First-principles data

According to DFT (PBEsol), Mo4InGeC2 [P-6m2] has a lowest zone-center optical phonon frequency (negative if imaginary) of 73.66 cm^-1, a phonon-limited basal-plane resistivity at 300 K of 23.70 μΩ·cm, a phonon-limited resistivity along the c axis at 300 K of 130.7 μΩ·cm, an e-ph coupling constant of 0.626 and a mean free path le of conduction electrons at 300 K of 3.562 nm. According to revM06, Fr2 I5 Nb1 Se1 [I4mm, No. 107] (cell parameters taken from Fr2NbSeBr5) has a computed bandgap energy of 2.9 eV. According to DFT-LDA, MgPdGa [P-6m2] has a density of states within about 0.2 eV of the Fermi energy of 0.275 states/eV per atom and a Fermi velocity averaged over the Fermi surface of 9.121 10⁵ m/s. According to r²SCAN+D3(BJ), Ga1 In3 S1 Se2 Te1 [Cm, No. 8] has a V/N of 29 Å3/atom.